Calculated properties

r2SCAN predicts that Zr substituting for Ta in HfTaN [P4/nmm] (1 in 8) has a substitution energy E_sub of 0.5 eV.
vdW-DF3-opt1 gives a lead dopant on a gallium site (Pb_{Ga}) (site 2 of 3) in Sc3ZnGa2 [P-3m1, #164] (1-in-12 replacement) (remark: doubtful: it includes the strain energy of another functional's geometry) a substitution energy E_sub of 0.8 eV.
r2SCAN predicts that the (10-10) surface of MgY3N [R-3c] (3.9 Å film) has a work function of 2.8 eV.
MGGAC gives neutral zirconium on the titanium site (Zr_{Ti}) (site 1 of 2) in Ti4Zr2C5 [R-3m, #166] (supercell of 33 atoms) a near-Fermi-level density of states (DOS, window half-width ≈ 0.4 eV) of 0.448 states/eV per atom.